First-principles data

[PBE with spin-orbit coupling, by independent particles and with the shift to HSE06's gap, at 532 nm] Mg₂OsH₆ (#148), gap: HSE06, wavelength: 532, thickness: 500: refractive index at 532 nm, if that lies below the direct gap with spin-orbit coupling = 2.31, birefringence at 532 nm, if that lies below the direct gap with spin-orbit coupling = 0.000